[DFT-r2SCAN] BiInNb6 (space group Pm-3), (211)-oriented surface: workfunction = 3.91 eV